aluminum-containing Σ = 7 (321)[$\bar{1}$11] symmetrical tilt boundary in face-centred cubic Ir, 1.21 solute atoms per nm²
functional: RPBE
remark: the same calculation in r2SCAN missed its lab check
minimum segregation energy over all sites, relative to the most stable bulk Ir site (negative if bound): -0.13 eV